- ordered SrS0.8Se0.2 [C2/m, #12]: vdW-DF2 (remark: doubtful: it includes the strain energy of another functional's geometry) heat of formation -2.54 eV per atom
- Al2CS [P-4m2, #115]: DFT-r2SCAN heat of formation -0.71 eV per atom
- Ta4CoNi3Si4 [Pmm2, #25]: DFT-r2SCAN heat of formation -0.26 eV per atom
- Na2MgI4 [Cmmm, #65]: optB88-vdW (remark: doubtful: it includes the strain energy of another functional's geometry) heat of formation -1.52 eV per atom
- Sc2Y2GaN5 [R-3m, #166]: DFT (LDA) (remark: doubtful: it includes the strain energy of another functional's geometry) heat of formation -1.74 eV per atom
- Ti5Co4Cu [P4/mmm, #123]: DFT-PBEsol heat of formation -0.34 eV per atom
- CrRu2Pt6 [C2/m, #12]: DFT (LDA) (remark: not the ground state; doubtful: it includes the strain energy of another functional's geometry) heat of formation 0.03 eV per atom
- Al4ZrGeSe10 [Amm2, #38]: SevenNet-0 (machine-learned potential) heat of formation -0.69 eV per atom